Computed values

## a shorted capacitor of wurtzite Al0.67Sc0.33N (0001) between Pt(111) electrodes, 8 cation planes thick, ordered alloy with zigzag chains of the rarer cation, fcc Pt strained to fit the film, abrupt single-domain model, with Nb in place of the metal of the electrode's first plane at its top interface, polarized toward the top interface, planes counted from the interface that the polarization points away from
r2SCAN+rVV10 results
remark: not checked against measurements; an electrode reconstructed
mean cation Bader charge in cation plane 1: 2.23 e
mean cation Bader charge in cation plane 2: 2.23 e
mean cation Bader charge in cation plane 3: 2.22 e
mean cation Bader charge in cation plane 4: 2.23 e
mean cation Bader charge in cation plane 5: 2.23 e
mean cation Bader charge in cation plane 6: 2.23 e